Crystal & Symmetry & System & Method & Result \\
\hline
InNaK$_{2}$P$_{2}$ & Ibam & - & r2SCAN+rVV10 & K rms displacement from equilibrium along a, ⟨u_a²⟩^(1/2), at 298 K 0.155 Å; rms displacement of K along the b axis at 298 K 0.139 Å; r.m.s. amplitude of thermal vibration of K along the c-axis at T = 298 K 0.170 Å; Na rms displacement from equilibrium along a, ⟨u_a²⟩^(1/2), at 298 K 0.116 Å; rms displacement of Na along the b axis at 298 K 0.149 Å; r.m.s. amplitude of thermal vibration of Na along the c-axis at T = 298 K 0.127 Å \\
ZnV2S4 & Ima2 & - & r²SCAN & Zn rms displacement from equilibrium along a, ⟨u_a²⟩^(1/2), at 298 K 0.088 Å; rms displacement of Zn along the b axis at 298 K 0.091 Å; r.m.s. amplitude of thermal vibration of Zn along the c-axis at T = 298 K 0.088 Å; V rms displacement from equilibrium along a, ⟨u_a²⟩^(1/2), at 298 K 0.077 Å; rms displacement of V along the b axis at 298 K 0.079 Å; r.m.s. amplitude of thermal vibration of V along the c-axis at T = 298 K 0.075 Å \\
CuSrSF & P4/nmm & - & HSE & electronic contribution to the dielectric constant 4.54; refraction index 2.13; optical anisotropy Δn 0.283; sub-gap reflectivity R 0.130; electronic polarizability 8.67 Å³ per formula unit \\
CaSiN$_{2}$ (calcium silicon nitride) & Pbca & absolute temperature 300 K & r²SCAN & cubic anharmonic force as a percentage of the harmonic force at classical thermal displacements 13; percent 4-phonon contribution to τ⁻¹ of heat-carrying phonons 9; percentage of κ$_{lat}$ carried by phonon coherences 32 \\